Task: estimate the LAK ΔSCF on r²SCAN geometries result for a Zn atom (with a share of the trapped electrons; neighbours O at 1.96, 2.06 and 2.12 Å; nearest metal Ga at 2.55 Å; 1.65 Å from the defect) at an O vacancy (charge 0; the missing O was bonded to 2 In, 1 Ga and 1 Zn; nearest metals Ga at 1.4 Å, Zn at 1.6 Å, In at 2.5 Å, In at 2.9 Å and Ga at 3.1 Å) in amorphous InGaZnO4 of low density (5.53 g/cm³) (remark: not checked against measurements; a learned potential made the glass).
Answer: Zn 2p BE shift vs. mean Zn BE of the defect-free film 0.02 eV